Computed values

compound & symmetry & method & remark & result \\
\hline
HfZrNi & #70 & DFT-r2SCAN & - & electronic density of states N(E$_F$) with SO coupling 0.98 per eV per atom; cohesive energy including spin-orbit coupling 5.71 eV/atom \\
VMn$_2$CoIr$_2$Ga$_2$ & #115 & DFT-r2SCAN & - & real part of the dielectric constant at a wavelength of 633 nm 9.9; ε$_2$ at 633 nm 19 \\
C$_{12}$H$_{30}$I$_4$N$_2$ & #12 & r2SCAN+rVV10 & - & C 2p PDOS per atom integrated over occupied states 3.1; occupied C 2p band centre relative to the VBM -5.48 eV; H 1s PDOS per atom integrated over occupied states 0.7; occupied H 1s band centre relative to the VBM -5.66 eV; N 2p PDOS per atom integrated over occupied states 2.4; occupied N 2p band centre relative to the VBM -6.67 eV \\
AgPdPtF$_6$ & #102 & DFT-r2SCAN & - & average electron effective mass 1.60 m0 \\
KIn$_2$PuBr$_6$ & #146 & r2SCAN+U & - & mean net atomic charge of K from Bader analysis 0.86 e; mean net atomic charge of In from Bader analysis 0.75 e; mean net atomic charge of Pu from Bader analysis 1.95 e; mean net atomic charge of Br from Bader analysis -0.72 e \\
cubic RbSrCl3 & - & r2SCAN+rVV10 & - & DOS effective mass m$_d$* of the conduction band 0.46 m0; conduction band effective density of states N$_c$ at 300 K 7.7e+18 cm^-3; E$_{CB2}$ − E$_{CB1}$ 1.24 eV; hole effective mass m$_h$* 2.8 m0; m*$_{DOS}$,h 10 m0; hole effective density of states (Nv) at 300 K 8e+20 cm^-3 \\
Ca2Ir2Ga3Al & Cm & DFT-r2SCAN & - & N(E$_F$) 0.47 per eV per atom \\
Zr$_3$C & #166 & DFT-r2SCAN & - & ħω_p (intraband, unscreened) 3.53 eV; lowest plasmon energy 8.70 eV; α$_s$ (opaque sample) 47 %; visible light transmittance of a 10 nm film 39 %; hyperbolic spectral bandwidth Δ(ħω) 0.00 eV; interband ε$_2$ averaged over 800–2500 nm 35 \\
Sr$_3$Ce$_2$UAs$_6$ & #12 & r2SCAN+rVV10 & - & N(E$_F$) 0.90 per eV per atom \\
Pd$_2$Au$_4$Bi$_3$ & #12 & DFT-r2SCAN & - & partial DOS of Pd 4d states at E$_F$ per eV and Pd atom 0.20; partial DOS of Au 5d states at E$_F$ per eV and Au atom 0.071; partial DOS of Bi 6s states at E$_F$ per eV and Bi atom 0.032; partial DOS of Bi 6p states at E$_F$ per eV and Bi atom 0.50 \\
Au$_4$SnSb$_3$ & #221 & DFT-r2SCAN & metallic, and in good metals electrons carry most of the heat & B/G 3.75; speed of longitudinal sound waves 3.27 km/s; speed of sound (transverse waves) 1.45 km/s; Debye sound velocity v$_D$ 1.64 km/s; Debye temperature θ$_D$ 171 K; minimum lattice thermal conductivity 0.42 W/m·K \\
CuFeCrSe$_4$ & #91 & DFT-r2SCAN & - & net magnetic moment μ 0.00 μB/atom \\
Hf$_2$AlGe & #11 & DFT-r2SCAN & - & interband ε$_2$ averaged over 800–2500 nm 20 \\
Zr$_2$B$_3$ & #63 & DFT-r2SCAN & - & plasma frequency 4.07 eV; root mean square (RMS) electron velocity on the Fermi surface 4.63 ×10⁵ m/s; product of resistivity and mean free path 15.2 ×10⁻¹⁶ Ω m²; min. plasma freq. 3.41 eV; max. plasma freq. 5.00 eV; ρ × λ (best axis) 9.89 ×10⁻¹⁶ Ω m² \\
C$_{10}$H$_{12}$O$_{14}$Y$_2$ & #2 & r2SCAN+rVV10 & - & heat of formation -1.27 eV/atom \\
CsLi$_6$NbO$_6$ & #166 & r2SCAN shifted to the HSE06 gap & - & ordinary refractive index at 589 nm 1.94; real part of the refractive index for E ∥ c at 589 nm 1.90 \\